Calculated properties

Compound & Space group & Theory & Mean Bader charge of Au [e] & Mean Bader charge of Al [e] \\
\hline
purple plague & Fm-3m, no. 225 & r²SCAN & -3.81 & 1.90 \\